First-principles data

Within r2SCAN+rVV10, orthorhombic GaAlTe2 (Cmc21) is found to have an energy of formation of -0.4 eV per atom.
Within r²SCAN, Lu3NbO7 (P1) is found to have a density of 8.83 g/cm³ and a cohesive energy of 7.11 eV/atom.
Within r²SCAN, rhombohedral Tl3BiSe3(01-12) (R3m) is found to have a surface energy of 0.2 J/m².
Zr5C4N (R-3m) was studied in r²SCAN, where its net moment equals 0.0 μB per atom.
Within HSE06, triclinic Ca6La5InGa18O6S36 (P1) is found to have a volume of 22 Å³ per atom.
Within r²SCAN, Ti4O (Pmmm) is found to have a volume of 14 Å³ per atom.
Y2FeGaO6 (P31m) was studied in r²SCAN, where its energy of formation equals -2.9 eV per atom.
Within r²SCAN, tetragonal Ba2CdS2F2(112) (P42/nmc) (remark: may be polar) is found to have a surface energy of 0.7 J/m².
tetragonal Pt27Cu5(001) (I4/mmm) was studied in r²SCAN, where its surface energy equals 2.1 J/m².
Within r2SCAN+rVV10, trigonal TlTiSbO6 (P312) is found to have a net moment of 0.0 μB per atom.
The (041) surface of YNiZn11 (C2/m) (no spin) was studied in r²SCAN, where its surface energy equals 1.3 J/m².
M′-NdTaO4 was studied in r²SCAN (remark: 4f moments left out), where its net moment equals 0.0 μB per atom.
Ca4GeSi (P21/m) was studied in r²SCAN, where its bulk modulus equals 39 GPa.
monoclinic Li2HfSe3 (C2/m) was studied in r²SCAN, where its calculated band gap equals 1.6 eV.
cubic LiCu2Al (Fm-3m) was studied in r²SCAN, where its bulk modulus equals 99 GPa.
Within r2SCAN+rVV10, triclinic Ti2W8Se13S16 (P-1) is found to have a net moment of 0.0 μB per atom.